Computed values

Q: What does RPBE ΔSCF on r²SCAN+rVV10 geometries give for a surface Ti atom (bonded to H and 8 Si, and to Si of the adsorbate; level with the adsorbate-free surface's top heavy atom; one of 2 alike) beside intact adsorbed SiH3 on clean C54-TiSi<sub>2</sub>(001) (surface coverage 0.64 nm⁻²) (remark: its lab check passed, but had no case like this; the thin slab distorts; the surface is metastable, as it has a lower form)?
A: The core-level Ti 2p3/2 binding-energy shift (relative to the substrate's own line) is 0.51 eV.

Task: estimate the RPBE ΔSCF on r²SCAN+rVV10 geometries result for a surface Ti atom (bonded to H and 5 N, and to Si of the adsorbate; 0.1 Å below the adsorbate-free surface's top heavy atom) beside the adsorbed product of the step SiH4 → SiH3* + H* on clean TiN(100) (surface coverage 0.86 nm⁻²) (remark: its lab check passed, but had no case like this; the program warned about the relaxation's electronic state; the product may have lower forms).
Answer: core-level Ti 2p3/2 binding-energy shift (relative to the substrate's own line) 0.12 eV

Task: estimate the HSE06 ΔSCF on r²SCAN+rVV10 geometries result for a Ti atom (in C12H21O2Ti; bonded to 2 O and 5 C, and to O of the surface) of the adsorbed product of the step O-H* + Ti(C5Me5)(OMe)3 → O-Ti(C5Me5)(OMe)2* + MeOH on (001)-oriented anatase TiO<sub>2</sub> after surface hydroxylation (4.7 × 10¹⁴ terminal OH groups/cm²) (surface coverage 0.78 nm⁻²) (remark: its lab check passed, but had no case like this; the real surface's full reconstruction is left out; the product may have lower forms; less sure for a transition metal in a compound).
Answer: core-level Ti 2p3/2 binding-energy shift (relative to the substrate's own line) -1.88 eV